r2SCAN predicts that CrNi₅P in P4/mmm has a volume of 11.3 Å³ per atom.
r²SCAN+rVV10 gives Ba₅PbS₆ in C2/m an elastic constant (C44) of 37.0 GPa, an elastic constant (C55) of 37.1 GPa, an elastic constant (C66) of 27.1 GPa, an elastic constant (C15) of -13.9 GPa, an elastic constant (C25) of 13.5 GPa and an elastic constant (C35) of 0.0 GPa.
r2SCAN gives α-MoO₄Zn an electron density of states mass of 4.8 m_e, an effective density of conduction states at 300 K of 2.6e+20 per cm³, a distance to the next conduction band of 0.02 eV, a hole mass of 14 m_e, a hole density of states mass of 11 m_e and an effective density of valence states at 300 K of 9e+20 per cm³.
r2SCAN gives Cd₂F₈NaZn in Cmmm a volume of 13.9 Å³ per atom.
r2SCAN predicts that AlAu₅Pd₂ in Pbam has a permittivity at 633 nm (ε1) of -8.2 and a permittivity at 633 nm (ε2) of 12.
r2SCAN predicts that BaGe₃Mg₄ in P4/mmm has a permittivity at 633 nm (ε1) of 20 and a permittivity at 633 nm (ε2) of 16.
r2SCAN gives F₅IRb₂ in P1̄ an electron density of states mass of 7.7 m_e, an effective density of conduction states at 300 K of 5.4e+20 per cm³, a distance to the next conduction band of 0.26 eV, a hole mass of 8.5 m_e, a hole density of states mass of 8.4 m_e and an effective density of valence states at 300 K of 6.1e+20 per cm³.
r2SCAN predicts that AlGa in I4₁/amd has a reflectance (450 nm) of 93 %, a reflectance (550 nm) of 93 %, a reflectance (633 nm) of 92 % and a reflectance (650 nm) of 91 %.
r²SCAN+rVV10 predicts that Ba2La4Sb3N2 in I4/mmm has a permittivity at 633 nm (ε1) of 8.7 and a permittivity at 633 nm (ε2) of 5.6.
r²SCAN+rVV10 predicts that C₁₄H₁₂ClIN₂O₃ in P1̄ has an electrons per atom (filled shells, N 2p) of 3.6, a band centre from the valence band top (filled shells, N 2p) of -5.04 eV, an electrons per atom (filled shells, I 5p) of 4.9, a band centre from the valence band top (filled shells, I 5p) of -1.66 eV, an electrons per atom (filled shells, Cl 3p) of 5.1 and a band centre from the valence band top (filled shells, Cl 3p) of -3.28 eV.
r2SCAN predicts that S₈Sc₅Y₃ in R3̄m has a plasma frequency of 5.94 eV, a rms Fermi velocity of 7.17 ×10⁵ m/s, a resistivity times mean free path of 10.5 ×10⁻¹⁶ Ω m², a lowest plasma frequency of 5.91 eV, a highest plasma frequency of 6.00 eV and a resistivity times mean free path along best axis of 10.3 ×10⁻¹⁶ Ω m².
r2SCAN gives InY₂ in Pnma a plasma frequency of 1.57 eV, a rms Fermi velocity of 1.93 ×10⁵ m/s, a resistivity times mean free path of 42.6 ×10⁻¹⁶ Ω m², a lowest plasma frequency of 1.46 eV, a highest plasma frequency of 1.69 eV and a resistivity times mean free path along best axis of 35.7 ×10⁻¹⁶ Ω m².